According to r2SCAN meta-GGA, Ni2CuIn3 (Cmmm) has a volume of 17 Å³/atom.

According to DFT-LDA, Al1 B1 Ga1 In1 P4 (Pm, #6) has a volume of 19 Å³/atom.